Simulation summary

SiH4/PtSi(011) (b < a < c setting, Si-terminated) with 10.1 F/nm² preadsorbed, A = 1.58 nm²
functional: rev-vdW-DF2
remark: this method missed its lab check on clean surfaces; the surface itself rearranges; the layer rearranges into a lower form than its reference; an adsorbed state may be short-lived; it may split as it lands; the layer has a lower arrangement that the search missed; may include a further rebuilding of the surface
adsorption energy ΔE_ads (exothermic negative): -0.14 eV
adsorption energy relative to that on the clean surface (positive = destabilized): 0.08 eV

InMe3 adsorbed on fluorinated monoclinic ZrO2(001), with 7.5 bridging F per nm², non-dissociative adsorption, θ = 0.93 nm⁻²
functional: ωB97M-V//r2SCAN+rVV10
remark: not checked against measurements
adsorbate binding energy E_b (more negative = stronger binding): -1.13 eV